First-principles data

LiAu2CuSe2 in P-6m2 by r2SCAN meta-GGA -> computed band gap 0.00 eV
anatase-type ZrO2 in I41/amd by PBE0+D3(BJ)-ATM -> computed band gap 6.33 eV [observed: ZrO2 (phase not stated): band gap 5.8 eV (indirect)]
In2AlP3 in I-4m2 by GW (G0W0@PBE) -> computed band gap 1.78 eV
ordered Mg0.5Zn0.5GeO3 in R3, under uniaxial strain of +1.6% in the [0001] direction by HSE06@PBE -> computed band gap 4.76 eV
ordered Sn0.2Si0.3Ge0.5 in I-4m2, ε_biax = +1.2% in the (001) plane by GGA-PBEsol -> computed band gap 0.00 eV
ordered Hg0.5Zn0.5S in R3m, lattice parameters set to CdZnS2 values by HSE06@PBE -> computed band gap 1.45 eV
ordered AlP0.25As0.5Sb0.25 in Pm, under biaxial strain of -2.25% in the (010) plane, other dimensions fixed by HSE06@PBE -> computed band gap 1.47 eV
LuSi2TaO8 in I-4 by HSE06@PBE -> computed band gap 5.37 eV
tetragonal lead titanate by GW (G0W0@LDA) -> computed band gap 3.20 eV
TiNb3Ru8 in P-4m2 by PW91 -> computed band gap 0.00 eV
HfSi3O8 in C2/m by GW (G0W0@PBE) -> computed band gap 5.57 eV
hexagonal InGaO3, under uniaxial strain of +3% in the [0001] direction by PBE0@PBE -> computed band gap 3.78 eV [observed: unstrained InGaO3 (β-Ga2O3 type, C2/m): band gap 3.3 eV (approximate)]
ordered Cd0.5Zn0.5S0.75Se0.25 in P3m1 by HSE06@PBE -> computed band gap 2.03 eV
Ru2RhNiAl4 in R-3m, -3% uniaxial deformation along [0001], cell otherwise fixed by GGA-PBE -> computed band gap 0.00 eV
MoTaSe4, atomically thin sheet, lattice parameters set to HfTaSe4 values by GGA-PBEsol -> computed band gap 0.00 eV
Ta4N5 in I4/m by r2SCAN meta-GGA -> computed band gap 0.00 eV
SnCSi2O8 in Imm2 by HSE06@PBE -> computed band gap 4.23 eV
MgI2 (magnesium iodide), atomically thin sheet by HSE06 hybrid DFT -> computed band gap 4.62 eV
FeCo2 in R3m, ε_biax = +1.5% in the (10-10) plane by GGA-PBEsol -> computed band gap 0.00 eV
ordered ReS0.5Se0.25Te1.25 in P3m1 by r2SCAN meta-GGA -> computed band gap 0.00 eV
Ta3VO10 in Pm by r2SCANh -> computed band gap 2.63 eV
WCo3PtNi3 in P-4m2, under uniaxial strain of -1% in the [110] direction by GGA-PBEsol -> computed band gap 0.00 eV
TiO2 in P3121 by PBE+U -> computed band gap 3.66 eV [observed: TiO2 (phase not stated): band gap 3.0 eV (bulk)]
YAlO3 in R-3c by PBE0@PBE -> computed band gap 7.71 eV